First-principles data

a (10-10)-oriented CePd2In surface [P6_3/mmc] (11.9 Å thick film) was studied in PBEsol (remark: doubtful), where its spin polarisation of the electronic states near the Fermi level equals -1.78 %.

Within r2SCAN, a (110)-oriented Ti4NiZn surface [P4/mmm] (8.4 Å thick film) (remark: doubtful) is found to have a spin polarisation of the electronic states near the Fermi level of -1.83 %.

a (110)-oriented IrCo2Ga surface [F-43m] (4.1 Å thick film) was studied in r2SCAN (remark: doubtful), where its spin polarisation of the electronic states near the Fermi level equals -29.70 %.

Within r2SCAN, the (100) surface of MnNi5 [Cmmm] (7.0 Å film) (remark: doubtful) is found to have a spin polarisation of the electronic states near the Fermi level of -58.43 %.

Within PBEsol, molybdenum-site erbium (Er_Mo) in β-molybdenum digermanide (site fraction 1/9) is found to have a spin polarisation of the electronic states near the Fermi level of -37.33 %, a M_tot per cell of 2.56 μB and a max. atomic spin moment ms of 2.603 μB.

Within r2SCAN, Nb2MoAl9 [C2/m] is found to have a spin polarisation of the electronic states near the Fermi level of 17.84 %.

Within PBEsol, the (111) surface of L12 CrPt3 [Pm-3m] (8.9 Å film) is found to have a spin polarisation of the electronic states near the Fermi level of 41.24 % and a max. atomic spin moment ms of 3.019 μB.

Within r2SCAN, zirconium-site manganese (Mn_Zr) in Zr4Co7Ge6 [Im-3m] (dopant: Mn, 12.5%) is found to have a spin polarisation of the electronic states near the Fermi level of 19.01 % and a max. atomic spin moment ms of 3.982 μB.

Iron-site cobalt (Co_Fe) in BaFeO3 [Pm-3m] (dopant: Co, 12.5%) was studied in PBEsol (remark: doubtful), where its spin polarisation of the electronic states near the Fermi level equals -23.37 %.

Within PBEsol, vanadium-site molybdenum (Mo_V) in alpha-copper(II) orthovanadate (site fraction 1/4) (remark: doubtful: the cells may be in different spin or electronic states, so their differences needn't come from the stated change) is found to have a spin polarisation of the electronic states near the Fermi level of -40.56 % and a M_tot per cell of 2.996 μB.

The (100) surface of YFePdSi2 [I-4m2] (5.9 Å film) was studied in HISS, where its spin polarisation of the electronic states near the Fermi level equals 39.83 % and its max. atomic spin moment ms equals 3.009 μB.

Within PBEsol, a neutral manganese monovacancy (V_Mn) in BaMnPF [P4/nmm] (periodic cell with 32 atoms) (remark: doubtful: the average over energy may be far from the value at the Fermi level itself, and can even change the other way) is found to have a spin polarisation of the electronic states near the Fermi level of -40.61 %.